Hf₃S₄Te₂ [P3m1, no. 156], neutral point defect V_Hf (site 3 of 3), 36-atom cell, chemical potentials of the pure elements by rev-vdW-DF2 (remark: doubtful: it includes the strain energy of another functional's geometry) => formation energy 4.5 eV
CaLaCuGa (110) [F4̄3m, no. 216], d_slab = 12.8 Å by r²SCAN+SOC => surface energy 0.8 J/m2
Ni₃AuBi₈ [R3̄, no. 148] by r²SCAN => volume 24 Å³/atom
ordered In₀.₆Ga₀.₄Sb [F222, no. 22], point defect As_Sb (site 3 of 3), sublattice concentration 1/15 by r²SCAN => calculated gap between filled and empty levels 0.000 eV